Simulation summary

Task: estimate the DFT-PBEsol result for NaPbTeF (P4/nmm) (at 6 GPa).
Answer: lowest optical phonon at the zone centre (negative if imaginary) 50.74 cm⁻¹, mean electronic relative permittivity 8.527 and long-wavelength refractive index (mean over directions) 2.920

Task: estimate the DFT-HSE06 result for YScGe (P4/nmm).
Answer: bulk modulus 78 GPa

Q: What does HISS+SOC give for Au₄Zr (I4/m)?
A: The volume is 18 Å³ per atom.

Task: estimate the vdW-DF-cx result for LiAgAl2S4 (I-4).
Answer: volume 21 Å³ per atom

Q: What does DFT-PBEsol give for AuScO₂ (R-3m)?
A: The bulk modulus is 151 GPa.

Q: What does DFT-r2SCAN give for HfMoPt4 (Pmmm)?
A: The density is 18.34 g/cm³, the mean distance to the nearest neighbour is 2.771 Å, the lattice constant a is 2.886 Å, the lattice constant b is 3.870 Å, the lattice constant c is 8.551 Å and the mean distance from the Hf site to its 12 nearest neighbours is 2.842 Å.

Q: What does DFT-r2SCAN give for NiZr₂Hf (P4/mmm) (constrained to the HfZr₂Pd lattice)?
A: The mean distance to the nearest neighbour is 2.919 Å and the mean distance from the Ni site to its 8 nearest neighbours is 2.833 Å.

Q: What does AM05 give for ZrTi2NbN4 (P4/mmm) (remark: doubtful: it includes the strain energy of another functional's geometry)?
A: The formation energy is -1.6 eV per atom.